First-principles data

cubic Sc2O3 (Ia-3), Mg on Sc's site next to Zr on Sc's site, charge 0, on the Sc site with 6 O at 2.12 Å and the Sc site with 6 O at 2.08 to 2.16 Å, atom: Mg with 6 O at 2.09 to 2.17 Å, part of the defect | HSE06 ΔSCF on r²SCAN geometries (remark: such values missed their lab check, which had only other elements; the frozen core may make Mg's shifts 10 to 20% too large) | Mg 2p core-level shift with respect to Mg_Sc in the -1 charge state 0.34 eV
monoclinic ZrO2 (P21/c), Mg on Zr's site next to N on O's site, charge +3, on the O site with 3 Zr at 2.05 to 2.16 Å, atom: Mg with 6 O at 1.96 to 2.24 Å, part of the defect | r²SCAN ΔSCF (remark: such values missed their lab check, which had only other elements; the frozen core may make Mg's shifts 10 to 20% too large) | Mg 2p core-level shift with respect to Mg_Zr in the -2 charge state 1.03 eV | Mg 2p initial-state CLS vs. Mg_Zr (q = -2) 1.15 eV | final-state relaxation contribution to the Mg 2p BE shift (reference: Mg on the Zr sublattice at charge -2) -0.12 eV
magnesia, fluorine-fluorine pair (F_O–F_O), charge 0, atom: Mg with 5 O at 2.07 to 2.14 Å and 1 F at 2.09 Å, 2.1 Å from the defect | r²SCAN ΔSCF (remark: such values missed their lab check, which had only other elements; the frozen core may make Mg's shifts 10 to 20% too large) | Mg 2p core-level shift (CLS) referenced to the ideal bulk crystal 0.05 eV | initial-state Mg 2p binding-energy shift with respect to the pristine crystal 0.31 eV | final-state relaxation contribution to the Mg 2p BE shift from the perfect-lattice value -0.26 eV
gallium(III) arsenide, magnesium-oxygen pair (Mg_Ga–O_As), charge -2, atom: Mg with 1 O at 1.99 Å, 3 As at 2.69 to 2.74 Å and 1 Ga at 2.87 Å, part of the defect | r²SCAN ΔSCF (remark: such values missed their lab check, which had only other elements; one k-point can split like atoms by about 0.3 eV; the frozen core may make Mg's shifts 10 to 20% too large) | Mg 2p core-level shift with respect to Mg_Ga in the -1 charge state 0.39 eV | Mg 2p initial-state CLS vs. Mg_Ga (q = -1) 0.26 eV | final-state relaxation contribution to the Mg 2p BE shift (reference: Mg on the Ga sublattice at charge -1) 0.13 eV
BN (F-43m), C on N's site next to Mg on B's site, charge 0, atom: Mg with 3 N at 1.83 Å and 1 C at 1.91 Å, part of the defect | r²SCAN ΔSCF (remark: such values missed their lab check, which had only other elements; the frozen core may make Mg's shifts 10 to 20% too large; less sure, as charge may have moved towards the hole) | Mg 2p core-level shift with respect to Mg_B in the -1 charge state 1.58 eV | final-state relaxation contribution to the Mg 2p BE shift (reference: Mg on the B sublattice at charge -1) -0.22 eV
4H-carborundum, magnesium-oxygen pair (Mg_Si–O_i), 4H polytype, charge -2, on the Si site with 4 C at 1.88 to 1.89 Å and the C site with 4 Si at 1.88 to 1.90 Å, atom: Mg with 1 O at 1.89 Å and 4 C at 2.06 to 2.18 Å, part of the defect | HSE06 ΔSCF on r²SCAN geometries (remark: such values missed their lab check, which had only other elements; the frozen core may make Mg's shifts 10 to 20% too large) | Mg 2p core-level shift with respect to Mg_Si in the -2 charge state 0.23 eV
wurtzite GaN (P63mc), Mg on Ga's site next to Sc on Ga's site, charge -1, atom: Mg with 4 N at 2.03 Å, part of the defect | PBEsol ΔSCF on r²SCAN geometries (remark: such values missed their lab check, which had only other elements; the frozen core may make Mg's shifts 10 to 20% too large) | Mg 2p core-level shift with respect to Mg_Ga in the -1 charge state 0.02 eV
α-aluminium oxide (R-3c), gallium-magnesium pair (Ga_Al–Mg_Al), charge -1, atom: Mg with 6 O at 1.94 to 2.09 Å, part of the defect | r²SCAN ΔSCF (remark: such values missed their lab check, which had only other elements; the frozen core may make Mg's shifts 10 to 20% too large) | Mg 2p core-level shift with respect to Mg_Al in the -1 charge state 0.01 eV | Mg 2p initial-state CLS vs. Mg_Al (q = -1) 0.02 eV | final-state relaxation contribution to the Mg 2p BE shift (reference: Mg on the Al sublattice at charge -1) -0.01 eV
rutile TiO2 (P42/mnm), Al on Ti's site next to Mg on Ti's site, charge -3, atom: Mg with 6 O at 2.03 to 2.07 Å, part of the defect | PBEsol ΔSCF on r²SCAN geometries (remark: such values missed their lab check, which had only other elements; the frozen core may make Mg's shifts 10 to 20% too large) | Mg 2p core-level shift with respect to Mg_Ti in the -2 charge state -0.01 eV